First-principles data

| Crystal | Case | Theory | Remark | log10(k/s⁻¹) at 400 °C | log10(k/s⁻¹) at 600 °C | log10(k/s⁻¹) at 800 °C | log10(k/s⁻¹) at 1000 °C |
|---|---|---|---|---|---|---|---|
| otherwise bare Si(001)-(2×1) | reaction GeH3* → GeH2* + H* (decomposition of an adsorbed fragment; the group's H moves to a surface Si atom that is three or more bonds from its site, and its Ge atom bonds to a surface Si atom that is two bonds from its site) at the two atoms of one dimer (Ge-GeH3 and Ge-H), 2.36 nm² cell | transition-state theory on rev-vdW-DF2//r²SCAN+rVV10 | r2SCAN+rVV10 missed its lab check on barriers; a bare dimer is flat rather than buckled in some state; a lower path may exist; a spin crossing wasn't calculated; a structure isn't fully relaxed | 8.4 | 9.4 | 10.0 | 10.5 |